DFT results

formula  symmetry  system  theory  conduction band minimum below the vacuum level [eV]  lab value
(11-20)-oriented Ge2 Pb1 Si1 surface  P3m1, #156  8.3 Å thick layer  DFT (PBE)  4.20  -
(0001)-oriented beta-Si<sub>3</sub>N<sub>4</sub> surface  -  4.4 Å thick layer  DFT (LDA)  4.93  Si3N4 (amorphous): electron affinity = 2 eV